crystal, system, theory, result
gaseous In(SiH3)2⁺, "singlet, cation of: bis(silyl)indium", ωB97X-D3(BJ), In–Si distance (center to ligand) 2.547 Å; Si–In–Si angle 180 degrees
the gas-phase silylation In(CH3)3 + SiHCl3 → In(SiCl3)(CH3)2 + CH4, -, ωB97X-D3(BJ), length of the newly formed In–Si bond in the first product 2.55 Å; Mayer bond order of the new In-Si bond in the first product 0.86; Hirshfeld charge of In in the first product 0.52 e; d(H–C) of the new bond in the second product 1.10 Å; Mayer bond order of the second product's new hydrogen–carbon bond 1.00
silylation channel of the gas-phase In(CH3)3 + SiH2Cl2 reaction leading to In(SiHCl2)(CH3)2 + CH4, -, ωB97X-D3(BJ), length of the newly formed In–Si bond in the first product 2.55 Å; Mayer bond order of the new In-Si bond in the first product 0.85; Hirshfeld charge of In in the first product 0.51 e; d(H–C) of the new bond in the second product 1.10 Å; Mayer bond order of the second product's new hydrogen–carbon bond 1.00